DFT-r2SCAN gives HgZn2Si3As6 (space group Fdd2) a crystal density of 5.37 g/cm^3, an energy relative to the most stable decomposition products of 19 meV/atom and an E_coh per atom of 3.08 eV atom⁻¹. r2SCAN+rVV10 gives the (001) surface plane of KB2C4N (space group P1) (remark: may be polar) a γ_surf of 0.55 J/m^2. DFT-r2SCAN predicts that the (07-72) surface of Ti6Ru7Be (space group R-3) has a γ_surf of 2.91 J/m^2. DFT-HSE06 predicts that Li2MgHf2N4 (space group Pm) has a calculated band gap E_g of 2.86 eV. DFT-r2SCAN gives Hf2TlH (space group P4/nmm) a crystal density of 12.82 g/cm^3, an energy relative to the most stable decomposition products of 83 meV/atom, an E_coh per atom of 4.44 eV atom⁻¹ and an electronic DOS g(E_F) of 0.45 per eV per atom. r2SCAN+rVV10 gives Ga15BiSb16 (space group I-43m) a ΔH_f of -0.15 eV atom⁻¹. DFT-r2SCAN predicts that a neutral O vacancy in NaSr7Ir4Ta4O24 (space group P1) has a vacancy-induced change in total magnetic moment of 1.12 Bohr magnetons. r2SCAN+rVV10 gives BaSrSb (space group I4/mmm) a magnetization M of 0.00 μB per atom. r2SCAN+U+rVV10 gives NbVO5 (space group P4/n) a rigidity modulus of 51 GPa and a tensile modulus of 114 GPa. DFT-r2SCAN predicts that K2Sc12Ge3P2S10 (space group C2/m) has a crystal density of 3.25 g/cm^3, an E_coh per atom of 5.19 eV atom⁻¹ and an electronic DOS g(E_F) of 0.109 per eV per atom. DFT-r2SCAN gives MnGa14SnAs16 (space group I-42m) a crystal density of 5.25 g/cm^3, an energy relative to the most stable decomposition products of 16 meV/atom and an E_coh per atom of 3.29 eV atom⁻¹. DFT-r2SCAN predicts that Nb5C4N (space group I4/m) has a ΔH_f of -0.75 eV atom⁻¹.